DFT results

Al$_{5}$Be$_{20}$Ni$_{2}$Mn$_{3}$ in No. 36 was studied in r2SCAN meta-GGA, where its cell volume per atom equals 9.2 Å³ per atom.